DFT results

Fe2MnPd3 (P2/m), at the lattice parameters of MnFe2Ni3 by PBE -> mean nearest-neighbour distance 2.506 Å, average distance from the Pd site to its 12 nearest neighbors 2.545 Å
wurtzite ZnO (P63mc), +3% uniaxial strain along [0001], other dimensions held by PBEsol -> mean nearest-neighbour distance 1.988 Å, distance from zinc to the closest atom in its first coordination shell 1.988 Å, maximum first-shell Zn–neighbour separation r_max 2.000 Å